compound; case; theory; remark; thermochemical threshold energy at 0 K [eV]
gas-phase dipolar dissociation SiF2(NiPr2) + e⁻ → SiF2⁻ + NiPr2⁺ (rearranged) + e⁻; -; B2GP-PLYP-D3(BJ)//ωB97X-D3(BJ); not checked against measurements; 6.84
ionizing electron–Ni(CO)3(NH3) collision producing Ni(CO)2(NH3) + CO⁺ + 2e in the gas phase; -; r2SCAN-D4//ωB97X-D3(BJ); not checked against measurements; 15.23
gas-phase dissociative ionization e⁻ + ZnCpMe → ZnMe + Cp⁺ + 2 e⁻; -; ωB97M-V//ωB97X-D3(BJ); not checked against measurements; 11.41
the gas-phase ion-pair formation e⁻ + Nb(O)H2 → NbH2⁺ (rearranged) + O⁻ + e⁻; -; r2SCAN-D4//ωB97X-D3(BJ); not checked against measurements; 13.52
reaction GeH2FCl(g) + e⁻ → GeH2F⁺(g) + Cl(g) + 2e⁻; -; ωB97M-V//ωB97X-D3(BJ); not checked against measurements; 12.39
the gas-phase dissociative ionization e⁻ + FeI(CO)3 → FeI(CO)2 + CO⁺ + 2 e⁻; -; B2GP-PLYP-D3(BJ)//ωB97X-D3(BJ); "not checked against measurements; a ground state's spin is unsure"; 15.55
ionizing electron–SbCl3(PH3) collision producing SbCl3 + PH3⁺ + 2e in the gas phase; -; PBE0-D3(BJ)//ωB97X-D3(BJ); not checked against measurements; 9.93
gas-phase negative-ion formation process CrF + e⁻ → F + Cr⁻; -; ωB97M-V//ωB97X-D3(BJ); not checked against measurements; 4.41
gas-phase dissociative electron attachment e⁻ + La(tBu)Cl2 → LaCl2⁻ + tBu; -; PBE0-D3(BJ)//ωB97X-D3(BJ); not checked against measurements; 1.27
gas-phase electron-impact dissociative ionization CHClBr2 + e⁻ → Cl⁺ + CHBr2 + 2e⁻; -; B2GP-PLYP-D3(BJ)//ωB97X-D3(BJ); this method's mean absolute error is over its lab check's limit; 15.99
gas-phase ion-pair formation e⁻ + SeH(OiPr) → Se(OiPr)⁺ + H⁻ + e⁻; -; B2GP-PLYP-D3(BJ)//ωB97X-D3(BJ); not checked against measurements; 10.61
the gas-phase dissociative electron attachment e⁻ + CF3NO → CF2NO + F⁻; parent molecule: trifluoronitrosomethane; B2GP-PLYP-D3(BJ)//ωB97X-D3(BJ); not checked against measurements; 0.86
SnFI + F⁻ channel of DEA to gaseous SnF2I; -; r2SCAN-D4//ωB97X-D3(BJ); not checked against measurements; -0.14
ionizing electron–Ti(NCO)4 collision producing Ti(NCO)3 + NCO⁺ + 2e in the gas phase; -; r2SCAN-D4//ωB97X-D3(BJ); not checked against measurements; 16.09
the gas-phase ion-pair formation e⁻ + MoHF5 → MoF5⁺ + H⁻ + e⁻; -; PBE0-D3(BJ)//ωB97X-D3(BJ); not checked against measurements; 10.56
gas-phase dissociative ionization e⁻ + SeMeBr → SeMe⁺ + Br + 2 e⁻; -; ωB97M-V//ωB97X-D3(BJ); not checked against measurements; 10.93